Simulation summary

- STF-type SiO2 (345 K, 6 bar): PBE-D3(BJ) E_rel (referenced to the quartz form) 10.8 kJ/mol per T